| formula | space group | system | method | remark | result | measured |
|---|---|---|---|---|---|---|
| TiSiO4 | No. 51 | - | DFT-PBE | doubtful | orientationally averaged effective hole mass (harmonic average) 1.340 m_e | - |
| LaBiAl2O6 | No. 121 | +0.75% uniaxial strain parallel to [100] | DFT-PBEsol | - | orientationally averaged effective hole mass (harmonic average) 1.270 m_e; strain energy per atom 0.488 meV per atom; stress along the uniaxial loading direction (positive for tension) 2.190 GPa | - |
| ScAl3N4 | No. 156 | - | WC | - | orientationally averaged effective hole mass (harmonic average) 1.323 m_e | - |
| TiSiC2 | P3m1 | - | DFT-PBEsol | - | orientationally averaged effective hole mass (harmonic average) 1.224 m_e | - |
| LiNCO | No. 160 | - | DFT-PBEsol | doubtful | orientationally averaged effective hole mass (harmonic average) 2.036 m_e | - |
| CsRbTiCl6 | No. 216 | - | rSCAN | doubtful | orientationally averaged effective hole mass (harmonic average) 1.712 m_e | - |
| LaScO3 | R-3c | at 2 GPa | DFT-PBE | - | orientationally averaged effective hole mass (harmonic average) 0.833 m_e | - |
| 4H-ZnS | P63mc | - | DFT-PBE | - | orientationally averaged effective hole mass (harmonic average) 0.411 m_e | ZnS (wurtzite, P63mc): hole mass = 0.6 m_e |
| Cs2SnGeCl6 | No. 6 | - | MS2 | doubtful | orientationally averaged effective hole mass (harmonic average) 1.752 m_e | - |
| Cd6Se5Te | No. 8 | biaxial ε∥ = -1.6%, (100) plane | DFT-PBEsol | - | orientationally averaged effective hole mass (harmonic average) 0.205 m_e | - |
| Ba3Sn2 | P43212 | - | mBJ | - | orientationally averaged effective hole mass (harmonic average) 0.872 m_e | - |
| TeGeO4 | No. 65 | - | DFT-PBEsol | - | orientationally averaged effective hole mass (harmonic average) 0.552 m_e; Voigt–Reuss–Hill shear modulus 76.59 GPa; aggregate Young's modulus Y (VRH) 202.1 GPa | - |